Computed values

Formula, Symmetry, Case, Functional, Remark, Result
Ca2Cu8Sb3As, No. 38, -, r2SCAN, -, calculated energy band gap 0.00 eV
MgScAu2, No. 194, -, r²SCAN+SOC, -, electronic DOS in a window of about ±0.4 eV centered on the Fermi energy 0.510 states/eV per atom
Mg4Au2Sn, No. 166, "neutral missing tin atom, 28-atom cell, from the pure elements", r²SCAN+SOC, -, formation energy 0.18 eV
RhMnNi2Se8, C2/m, -, r²SCAN+rVV10, not the ground state, incompressibility 54 GPa
MgMnRhPt (110) surface, No. 216, 8.6 Å film, PBEsol, -, average nearest-neighbour interatomic distance 2.599 Å; geometric slab thickness excluding atomic radii 7.091 Å; smallest interatomic separation 2.556 Å
Gd2Pd2In (100) surface, No. 127, 3.8 Å film, PBEsol+SOC, -, largest local magnetic moment (spin contribution) 6.697 Bohr magnetons; magnitude of the largest atomic orbital magnetic moment 0.241 Bohr magnetons
W3O8, No. 13, "tantalum at the tungsten position (site 1 of 2), 8.33% Ta", HSE06, "doubtful: the average over energy may be far from the value at the Fermi level itself, and can even change the other way", electronic DOS in a window of about ±0.4 eV centered on the Fermi energy 0.247 states/eV per atom
Mg4MnNi7, P2/m, far pair, HISS, doubtful: it includes the strain energy of another functional's geometry, pair interaction energy (negative = attractive) 3.826 eV
ScPd6Sn2, No. 189, "neutral oxygen interstitial, 27-atom cell", r2SCAN, -, largest displacement of a host atom 0.328 Å
MnCoO4 (110) surface, No. 74, 8.0 Å film, r2SCAN, doubtful, calculated energy band gap 0.45 eV
Sr2Ag3Zn, Fmmm, "Mg substituting for Zn, 1 in 6", PBEsol, -, electronic DOS in a window of about ±0.4 eV centered on the Fermi energy 0.512 states/eV per atom
PdAu6In2, No. 12, -, SevenNet-l3i5 (machine-learned potential), -, incompressibility 115 GPa